First-principles data

MS0 predicts that the (100) surface plane of Ca-Pt-Al compound CaPtAl [P4/nmm, tetragonal] (10.5 Å film) has a WF of 3.52 eV.
r2SCAN+D3(BJ) predicts that a freestanding sheet of 1T-TaTe₂ [P3̄m1, trigonal] (2 layers) has a WF of 4.51 eV.
DFT-r2SCAN gives Sn substituting for Sb (site 4 of 6) in a sheet of Sb2SSeTe (1 in 18) (remark: doubtful: the cells may differ in a second way, such as a distortion that only some of them made, so their differences needn't come from the stated change) a WF of 5.25 eV.
MS1 gives the (100) surface plane of zirconium sulfide ZrS [P4/nmm, tetragonal] (5.4 Å film) (remark: doubtful: the cell's symmetry or starting geometry may have kept it from a lower structure) a WF of 3.42 eV.
r2SCAN+D3(BJ) gives a freestanding sheet of UNI [P4/nmm, tetragonal] (1 layer) (remark: doubtful) a WF of 4.43 eV.
DFT (LDA) predicts that the (110) surface plane of sodium oxide NaO₃ [Imm2, orthorhombic] (13.4 Å film) has a WF of 4.55 eV.
DFT-PBEsol gives the (001) surface of V11Co [Immm] (12.3 Å film) a WF of 4.85 eV.
DFT-PBEsol gives the (101̄0) surface plane of calcium zinc germanide CaZnGe [P6̄2m, hexagonal] (17.9 Å film) a WF of 2.87 eV.
r2SCAN+rVV10 predicts that the (101̄0) surface plane of titanium lead oxide Ti₆Pb₂O [P3̄m1, trigonal] (10.3 Å film) has a WF of 4.15 eV.
DFT-HSE06 gives the (10-10) surface of Sc3CoIn [P63/mmc] (11.8 Å film) a WF of 3.43 eV.
r2SCAN+D3(BJ) predicts that a freestanding sheet of AgC₂S₂O₆F₆ [P1̄, triclinic] (2 layers) has a WF of 7.06 eV.
DFT-PBEsol gives a slab cut parallel to the (110) plane of Mn-Al compound MnAl₄ (about 9 Å thick ({210} on the underlying cubic axes), with Ga for the outermost Al) a WF of 4.41 eV.
DFT-r2SCAN gives the (112̄0) surface plane of Hf-Ti-Pd-Al compound HfTiPd₄Al₂ [P6̄m2, hexagonal] (6.3 Å film) a WF of 4.50 eV.
SG4 predicts that the (010) surface of Zr2Ti3RuN6 [C2/m] (4.6 Å film) has a WF of 3.18 eV.
WC gives the (100) surface plane of magnesium iridium silicide Mg₂IrSi₂ [P4/mbm, tetragonal] (15.5 Å film) a WF of 4.07 eV.
DFT-HSE06 predicts that the (101) surface plane of Sc-Pd compound Sc₃Pd₂ [P4/mmm, tetragonal] (12.8 Å film) has a WF of 3.74 eV.
DFT-r2SCAN gives the (100) surface plane of ruthenium copper oxide Ru₂CuO₆ [P4₂/mnm, tetragonal] (6.7 Å film) a WF of 6.32 eV.
DFT-r2SCAN predicts that the (110) surface plane of Ca-Au-Zn compound CaAuZn₃ [Cmcm, orthorhombic] (15.3 Å film) has a WF of 3.81 eV.
OFR2 predicts that the (101) surface plane of tantalum niobium carbide TaNbC₂ [I4₁/amd, tetragonal] (11.9 Å film) has a WF of 3.65 eV.
DFT-HSE06 gives the (100) surface of SrScAs [I4/mmm] (6.6 Å film) a WF of 3.00 eV.
DFT-HSE06 gives the (110) surface plane of Mg-Sc-Hf compound Mg₃Sc₄Hf [P4/mmm, tetragonal] (6.8 Å film) a WF of 3.25 eV.
DFT-HSE06 predicts that the (110) surface plane of C49 TiSi₂ (6.8 Å film) has a WF of 3.27 eV. Measurements on TiSi2 (Fddd) find a work function of 3.95 eV.
DFT-PBEsol predicts that a slab cut parallel to the (001) plane of Au-Zn-Ga compound Au₅Zn₂Ga₂ (about 10 Å thick (on the ordered crystal's own axes)) has a WF of 4.45 eV.
DFT-PBEsol gives the (0001) surface plane of Sc-Hf-Al compound Sc₄HfAl₂ [R3̄m, rhombohedral] (21.8 Å film) a WF of 2.90 eV.